Q: What does PET-OMAD-S (machine-learned potential) give for HfPd3 (Pm-3m)?
A: The VRH Poisson's ratio is 0.280, the longitudinal sound velocity vl (polycrystalline) is 4.718 km s⁻¹, the polycrystalline transverse sound velocity is 2.609 km s⁻¹ and the elastic Debye temperature θD is 347.4 K.

Task: estimate the GGA-PBEsol result for GeMgPdPt (Pmmm).
Answer: VRH Poisson's ratio 0.390, longitudinal sound velocity vl (polycrystalline) 4.206 km s⁻¹, polycrystalline transverse sound velocity 1.787 km s⁻¹ and elastic Debye temperature θD 243.7 K

Q: What does GGA-PBEsol give for Y2ZnSi (Amm2)?
A: The VRH Poisson's ratio is 0.234, the longitudinal sound velocity vl (polycrystalline) is 5.355 km s⁻¹, the polycrystalline transverse sound velocity is 3.155 km s⁻¹ and the elastic Debye temperature θD is 370.6 K.

Task: estimate the r2SCAN meta-GGA result for Pt3RuSr8 (Pm-3m).
Answer: VRH Poisson's ratio 0.321, longitudinal sound velocity vl (polycrystalline) 3.058 km s⁻¹, polycrystalline transverse sound velocity 1.569 km s⁻¹ and elastic Debye temperature θD 163.4 K

Task: estimate the r2SCAN meta-GGA result for Ba2O6ScTi (Fm-3m).
Answer: VRH Poisson's ratio 0.260, longitudinal sound velocity vl (polycrystalline) 6.896 km s⁻¹, polycrystalline transverse sound velocity 3.926 km s⁻¹ and elastic Debye temperature θD 543.2 K

Task: estimate the SG4 result for CaPd7 (Fm-3m).
Answer: VRH Poisson's ratio 0.354, longitudinal sound velocity vl (polycrystalline) 4.632 km s⁻¹, polycrystalline transverse sound velocity 2.200 km s⁻¹ and elastic Debye temperature θD 296.4 K

Task: estimate the PET-MAD-S 1.6 (machine-learned potential) result for AgBiBr6Fr2 (Fm-3m).
Answer: VRH Poisson's ratio 0.341, longitudinal sound velocity vl (polycrystalline) 2.627 km s⁻¹, polycrystalline transverse sound velocity 1.291 km s⁻¹ and elastic Debye temperature θD 130.3 K

Q: What does r2SCAN meta-GGA give for Ba2GaNbO6 (Fm-3m)?
A: The VRH Poisson's ratio is 0.267, the longitudinal sound velocity vl (polycrystalline) is 6.607 km s⁻¹, the polycrystalline transverse sound velocity is 3.723 km s⁻¹ and the elastic Debye temperature θD is 522.7 K.